{"formula": "initially bare Si0.5Ge0.5(100), with buckled dimers (p(2×2)), after adsorbing 8.2 F per nm²", "case": "reaction F(g) → F(surface), 1.23 nm² cell", "xc": "rev-vdW-DF2//r2SCAN+rVV10", "remark": "r2SCAN+rVV10 missed its lab check on metals; a rebuilt layer, which a real surface needn't reach; one random arrangement of the alloy", "mean reaction energy between zero coverage and this coverage [eV]": -5.45}
{"formula": "O vacancy that has trapped two H in amorphous In–Zn oxide of composition In:Zn = 1:5", "case": "mean over sites", "xc": "r2SCAN", "remark": "a learned potential made the glass; not checked against measurements; the RPA puts such levels lower in energy", "(2+/0) level's depth below the conduction band minimum [eV]": -0.73, "depth of the ε(+2/0) transition level below the CBM, after any downhill hop at each charge [eV]": -0.76}
{"formula": "gas-phase reaction e + GeClI3 → GeClI2 + I⁺ + 2e", "xc": "PBE0-D3(BJ)//ωB97X-D3(BJ)", "remark": "not checked against measurements", "reaction threshold energy from thermochemistry at 0 K [eV]": 12.71}
{"formula": "an O vacancy near the interface of amorphous HfO2 on amorphous In3GaZn2O8", "case": "4.3 Å into the amorphous HfO2 from interface 2, at a site bonded to 3 Hf, Fermi level at the VBM of amorphous In3GaZn2O8, against O2 molecules", "xc": "HISS", "remark": "one site in one model; a lower structure may be missing; not checked against measurements", "E^f (q = +2) [eV]": -2.97}
{"formula": "an isolated pair of neutral Pd and Lu atoms", "case": "lowest electronic state found, spin-unrestricted", "xc": "scalar-relativistic r2SCAN", "number of unpaired electrons (n_α − n_β) at r = 0.35 Å": 1, "number of unpaired electrons (n_α − n_β) at r = 0.4 Å": 1, "number of unpaired electrons (n_α − n_β) at r = 0.45 Å": 3, "number of unpaired electrons (n_α − n_β) at r = 0.5 Å": 3, "number of unpaired electrons (n_α − n_β) at r = 0.6 Å": 3, "number of unpaired electrons (n_α − n_β) at r = 0.7 Å": 3}
{"formula": "gaseous mmp", "case": "name: 1-methoxy-2-methyl-2-propoxyl radical", "xc": "ωB97M-V//ωB97X-D3(BJ)", "positive-ion energy change on relaxing from the neutral's geometry (ion undergoes rearrangement) [eV]": -3.79, "change in anion energy upon geometry optimization from the neutral structure [eV]": -0.14}
{"formula": "H2O elimination from gaseous TiCl4(OH2)⁺ yielding TiCl4⁺", "xc": "ωB97M-V//ωB97X-D3(BJ)", "remark": "not checked against measurements", "D(0 K) [eV]": 1.58}
{"formula": "amorphous InGaZnO_x (In/Ga/Zn molar ratio 1/2/1)", "case": "H atom (of a hydroxyl; nearest O at 0.975 and 1.82 Å; its O has Ga at 1.93 Å (which has 5 O), In at 2.33 Å (4 O)) at interstitial H (charge -1; as a hydroxyl; nearest metals Ga at 2.5 Å, Ga at 2.6 Å, Zn at 2.6 Å, In at 2.8 Å and Ga at 2.8 Å)", "xc": "r2SCAN", "remark": "such values missed their lab check, which had only other elements; a learned potential made the glass; it may ionize in a larger cell; metals trap two of the electrons, and in HSE06 such forms are almost never as stable as charge +1", "²H quadrupole coupling constant C_Q [MHz]": 0.254, "η_Q": 0.04}
{"formula": "2H-MoS2", "case": "N–vacancy defect pair (N_S–V_S), 2H polytype, at the measured lattice, charge +1", "xc": "r2SCAN", "q_Bader(Mo) averaged over 3 atoms 1.9 Å from the defect center [e]": 1.39, "q_Bader(S) averaged over 6 atoms 3.3 Å from the defect center [e]": -0.64, "q_Bader(S) averaged over 6 atoms 3.7 Å from the defect center [e]": -0.60}
{"formula": "clean GaAs(111)B-(2×2) surface", "case": "reaction H2(g) → H* + H* (dissociative adsorption) at two atoms of one trimer (bare As and bare As), 1.66 nm² cell", "xc": "r2SCAN+rVV10", "distance between H and As at the transition state, the shorter of two bonds the reaction forms [Å]": 2.25, "TS bond distance H-As, longer of the two bonds formed in the reaction [Å]": 2.41, "transition-state interatomic distance of the H–H bond broken in the reaction [Å]": 0.79, "lower bound on the TS imaginary frequency [1/cm]": 360}
{"formula": "body-centered cubic Nb", "case": "Ti on a lattice site (Ti_Nb)", "xc": "PBEsol", "remark": "a doubtful electronic state; this method missed its lab check", "V_rel [Å3]": -1.1}
{"formula": "substrate-free ZrO2 film 2 cation layers thick, cut parallel to the (101) plane of the tetragonal P42/nmc crystal", "case": "indexed on a 3.6 × 3.6 × 5.2 Å cell, with 4 H2O taken up on each face per 45 Å² cell", "xc": "r2SCAN+rVV10", "remark": "not checked against measurements", "mean interplanar spacing of cation planes 1 and 2 over both film surfaces, indexed from each surface inwards [Å]": 3.058}
{"formula": "gaseous AcOnBu", "case": "name: butyl acetate", "xc": "PBE0-D3(BJ)//ωB97X-D3(BJ)", "remark": "not checked against measurements", "AIE (cation rearranges) [eV]": 8.67}
{"formula": "H at the coincidence-site-lattice interface Ru(0001)/β-Si3N4(0001)", "case": "one solute atom per 1.58 nm², matched at 25:3 surface cells, rotated by 30°, Si3N4 strained by 2.6% and 2.6%", "xc": "r2SCAN", "remark": "not checked against measurements; an idealized interface, with no sites tried inside the Si3N4; may not be fully relaxed; includes a transfer of charge that parted faces wouldn't have", "energy to move a solute from an interstitial site in bulk Ru to the Si3N4 fracture surface (negative if bound) [eV]": -1.34}
{"formula": "h-BN-like layered hexagonal AlN (layers held flat)", "case": "clamped to the wurtzite phase's (0001) plane at -3% biaxial strain", "xc": "r2SCAN+rVV10", "remark": "not checked against measurements", "a lattice parameter [Å]": 3.011, "lattice parameter c [Å]": 4.570}
{"formula": "clean tungsten (110) surface", "case": "reaction HfCl4 → HfCl4* (between the inhibitors) at a full inhibitor layer of diethyl disulfide (bound by Et2S2 → 2 C2H5S*; 2.7 per nm²), less one molecule per cell,, 1.48 nm² cell", "xc": "rev-vdW-DF2//r2SCAN+rVV10", "remark": "not checked against measurements; the inhibitors move aside, over an unknown barrier; the top may be a constrained point on the way into the layer", "ΔE‡ relative to the separated reactants [eV]": -0.48}